- PbLa2O4 in Cmcm: HSE06 crystal density 7.265 g/cm³, avg. NN distance r_NN 2.380 angstrom, a 3.611 angstrom, b-axis lattice constant 11.89 angstrom, length of lattice vector c 11.69 angstrom, average Pb-site bond length (2 nearest neighbors) 2.355 angstrom
- Ir3GaC in Pm-3m: HSE06 B_0 291 GPa